Calculated properties

The neutral Ge vacancy (V<sub>Ge</sub>) in GeSiO<sub>4</sub> [Cmmm, No. 65] (24-atom supercell, referenced to the pure elements) was studied in r2SCAN, where its formation energy equals 11.6 eV. Within PBEsol, Sc4C3N [Pm-3m] is found to have a formation energy of -0.6 eV per atom. Within PBEsol, the (1 1 0) surface of CoFe [Pm-3m, No. 221] (thickness t = 9.9 Å) is found to have a work function of 5.0 eV. The (0 1 0) surface of CuAl<sub>4</sub> [Immm, No. 71] (thickness t = 7.7 Å) was studied in PBEsol, where its surface energy equals 1.2 J/m².